Simulation summary

compound  symmetry  case  theory  perpendicular relaxation of the outermost thulium atoms away from the slab's central plane [Å]
TmCuGe (thulium copper germanide)  P6$_3$/mmc  (10$\bar{1}$0)-oriented surface, top layer half a layer of Tm, then CuGe  r²SCAN  -0.36